slab model of the orthorhombic Pca21 Hf0.5Zr0.5O2 (110) surface (free-standing, 8 cation layers), polar axis c, Hf and Zr in alternate planes, 2×1 cell, bare by PBEsol on r2SCAN+rVV10 geometries (remark: not checked against measurements) => specific surface energy (mean of both faces) 1.59 J/m^2, energy with respect to the bulk monoclinic (P21/c) phase 512.7 meV per cation, E(parent bulk) − E(monoclinic P21/c bulk) 55.8 meV per cation, absolute vacuum-level difference between the two surfaces 0.01 eV